- Mg2NiH4 in C2/c: r²SCAN net spin moment 0.00 μB/atom
- KSc18Te21 in P-62m: r²SCAN+rVV10 net spin moment 0.00 μB/atom
- tetragonal CdCuAgSiTe4 in I-4: HSE06+D3 net spin moment 0.00 μB/atom
- tetragonal CuBiI4 in P4122: r²SCAN net spin moment 0.00 μB/atom
- trigonal HfNa2TeO6 in P-31c: r²SCAN net spin moment 0.00 μB/atom
- tetragonal Sn2OsCoNb2 in I-42d: GGA-PBEsol net spin moment 0.00 μB/atom
- Sc3Mo8N16 in R-3m: r²SCAN net spin moment 0.00 μB/atom
- HfTi2O6 in C2/m: r²SCAN net spin moment 0.00 μB/atom
- dimorphite (As4S3): r²SCAN+rVV10 net spin moment 0.00 μB/atom
- trigonal Pd5Bi2Te6Br2 in P-3m1: r²SCAN+rVV10 net spin moment 0.00 μB/atom
- SrCd2As6O18 in R-3m: r²SCAN+rVV10 net spin moment 0.00 μB/atom
- cubic AlY3 in Pm-3m: GGA-PBEsol net spin moment 0.00 μB/atom